Computed values

With DFT-r2SCAN, we obtain for a Na_Sr center in orthorhombic Ga5 Pd2 Sr1 in Immm (substitution level 1/4) a substitutional energy of 1.80 eV.